Calculated properties

Crystal	Symmetry	Functional	Remark	Highest LO frequency of the IR-active modes [cm⁻¹]
Cs3V2Cl9	P6_3/mmc	r²SCAN+U+rVV10 and HSE06	-	374
Ca2In2S5	P-3m1	r²SCAN and r²SCAN+rVV10	-	421
AgIn4AlSe8	P-42m	r²SCAN and r²SCAN+rVV10	-	370
SrTi(PO4)2	C2/c	r2SCAN	-	1194
RbY(SeO3)Cl2	P-1	r2SCAN	-	861
beta-Li5AlO4	-	r2SCAN	-	856
Li3Sc(BO3)2	P2_1/c	r2SCAN	-	1413
Y2GeO5	C2/c	r2SCAN	-	860
Zn3In2S6	P3m1	r²SCAN and r²SCAN+rVV10	-	404
NiRuF6	R-3	r²SCAN+U and HSE06	-	682
layered perovskite Rb2MgF4	-	r2SCAN	-	510
ordered GaAs0.875P0.125	F-43m	r2SCAN	-	344
BOS	P1	r²SCAN and r²SCAN+rVV10	-	1358
LaCu3Te3	R-3	r²SCAN and r²SCAN+rVV10	-	183
La2GaN3	C2/c	r2SCAN	-	801
InCrMo2O8	P-3m1	r²SCAN+U and HSE06	has imaginary modes	970